Compound	System	Method	Remark	Result
H2 adsorbed on Ru(0001)	-	rev-vdW-DF2	-	zero-point energy change on adsorption 0.08 eV; net Bader charge on the adsorbate -0.05 e; work function change on adsorption (one adsorbate per 1.02 nm²) -0.19 eV; highest harmonic wavenumber of the adsorbate 2277 cm-1
Mn at the Σ7 (321)[-111] symmetric tilt grain boundary in fcc Ir	one solute atom per 0.83 nm²	DFT (r2SCAN)	only its sign was checked against measurements	Rice-Wang change in the work of separation per solute atom (negative if embrittling) (solute at its most stable site on either fracture surface) -0.87 eV; change in the work of separation per area (solute at its most stable site on either fracture surface) -0.17 J/m²